Simulation summary

According to HSE06 on r2SCAN geometries, an O atom (bonded to 2 Ga and 2 Zn; 3.01 Å from the defect) at an O vacancy (charge 0; the missing O was bonded to 1 In and 2 Ga; nearest metals Ga at 1.5 Å, Ga at 1.7 Å, In at 2.4 Å, In at 3.2 Å and Ga at 3.6 Å) in a-InGaZnO₄ model prepared by cooling at 3 K/ps (remark: such values missed their lab check; a learned potential made the glass) has a ¹⁷O C_Q of -2.73 MHz.